Computed values

Compound & Symmetry & System & Functional & Remark & Result \\
\hline
Mo3Si & Pm-3n & interstitial Ge & r2SCAN meta-GGA & not checked against measurements & dissolution energy of Ge, referenced to bulk Ge 6.56 eV \\
interstitial Sn atom in organosilicate glass (SiCOH) with CH3:Si = 1:1 & - & charge state 0, averaged over the lowest-energy site in each cell & r²SCAN+rVV10 on r²SCAN geometries & not checked against measurements; the glass is a bond-switching model & dissolution energy relative to bulk Sn 2.09 eV; solution energy relative to a free tin atom -1.30 eV \\
excess Sb atom dissolved in P-doped SiO2 glass with P:Si of 1:8 & - & charge q = -1, E$_F$ − E$_{VBM}$ = E$_g$/2, mean of the per-cell minimum-energy sites & r²SCAN+rVV10 on r²SCAN geometries & not checked against measurements; the glass is a bond-switching model & dissolution energy relative to bulk Sb 3.59 eV; solution energy relative to a free antimony atom 0.80 eV \\
extra Mo atom in amorphous SiOₓ with x = 1.75 & - & charge q = +2, E$_F$ − E$_{VBM}$ = E$_g$/2, mean of the per-cell minimum-energy sites & PBEsol on r²SCAN geometries & not checked against measurements; the glass is a bond-switching model & dissolution energy relative to bulk Mo 7.31 eV; solution energy relative to a free molybdenum atom 0.19 eV \\
added Ir atom in a-La$_2$Hf$_2$O$_7$ & - & charge q = +2, E$_F$ − E$_{VBM}$ = E$_g$/2, mean of the per-cell minimum-energy sites & HSE06 on r²SCAN geometries & not checked against measurements; a learned potential made the glass; the glass settled further in some cells & solution energy relative to a free iridium atom -3.81 eV \\
dipalladium silicide (Pd$_2$Si) & P-62m, No. 189 & point defect $\mathrm{K_{Si}}$, lowest-energy inequivalent site, rich limits bounded by the elemental phases or spontaneous vacancy formation, competing compounds not considered & RPBE on r²SCAN geometries & not checked against measurements & defect formation energy of dissolved K, Pd-rich chemical potentials, bulk K reference 1.44 eV; defect formation energy of dissolved K, Si-rich chemical potentials, bulk K reference 3.42 eV \\
NbC & Fm-3m & Cd on C's site, rich limits set by the pure elements or spontaneous vacancies, ignoring other compounds & r2SCAN meta-GGA & not checked against measurements & defect formation energy of dissolved Cd, Nb-rich chemical potentials, bulk Cd reference 6.12 eV; defect formation energy of dissolved Cd, C-rich chemical potentials, bulk Cd reference 6.18 eV \\
an extra Ni atom in organosilicate glass (SiCOH) with CH2 as a quarter of its bridges & - & charge 0, mean over cells' lowest sites & PBEsol on r²SCAN geometries & not checked against measurements; the glass is a bond-switching model & dissolution energy relative to bulk Ni 2.86 eV; solution energy relative to a free nickel atom -2.60 eV \\
Ni2Al3 & P-3m1 & Ga on Al's site, the lowest of the inequivalent sites & PBEsol on r²SCAN geometries & not checked against measurements & Ga impurity formation energy, referenced to bulk Ga and bulk Al 0.22 eV \\
niobium trialuminide (NbAl$_3$) & I4/mmm, No. 139 & one P atom captured by the Nb monovacancy, vacancy creation plus P insertion beside 8 Al, PH$_3$ dissociating to supply P and give off H$_2$, removed Nb at the pure element's chemical potential & r²SCAN+rVV10 on rescaled r²SCAN geometries & not checked against measurements & solution energy without ZPE correction 3.07 eV; solution energy including r2SCAN zero-point energy 2.88 eV \\
Ni2Si & Pnma & In on Ni's site, the lowest of the inequivalent sites, rich limits set by the pure elements or spontaneous vacancies, ignoring other compounds & optB86b-vdW on r²SCAN geometries & not checked against measurements & defect formation energy of dissolved In, Ni-rich chemical potentials, bulk In reference 2.99 eV; defect formation energy of dissolved In, Si-rich chemical potentials, bulk In reference 2.18 eV \\
Ti5Si3 & P63/mcm & La on Si's site, rich limits set by the pure elements or spontaneous vacancies, ignoring other compounds & optB86b-vdW on r²SCAN geometries & not checked against measurements & defect formation energy of dissolved La, Ti-rich chemical potentials, bulk La reference 3.12 eV; defect formation energy of dissolved La, Si-rich chemical potentials, bulk La reference 5.19 eV \\
zirconium disilicide (ZrSi$_2$) & Cmcm, No. 63 & point defect $\mathrm{La_{Zr}}$ & r2SCAN meta-GGA & not checked against measurements & La impurity formation energy, referenced to bulk La and bulk Zr 1.84 eV \\
iridium monosilicide (IrSi) & Pnma, No. 62 & point defect $\mathrm{La_{Si}}$, element-rich limits at μ$_i$ = μ$_i$(pure element) or where a vacancy formation energy reaches zero, other compounds neglected & PBEsol on r²SCAN geometries & not checked against measurements; may not be converged with the cell's size & defect formation energy of dissolved La, Ir-rich chemical potentials, bulk La reference 1.79 eV; defect formation energy of dissolved La, Si-rich chemical potentials, bulk La reference 3.24 eV \\
TiN & Fm-3m & P trapped at a vacancy of N, P next to 6 Ti, including the vacancy's formation, P taken from P2 gas, removed N referred to the pure element & RPBE on rescaled r²SCAN geometries & not checked against measurements & solution energy without ZPE correction 2.99 eV; solution energy including r2SCAN zero-point energy 3.05 eV \\
ditantalum carbide (Ta$_2$C) & P-3m1, No. 164 & one F atom captured by the C monovacancy, F coordination: 6 Ta, incl. E$_f$(V_C) vs. elemental C, F source: F$_2$ gas & PBEsol on rescaled r²SCAN geometries & not checked against measurements & solution energy without ZPE correction 1.42 eV; solution energy including r2SCAN zero-point energy 1.44 eV \\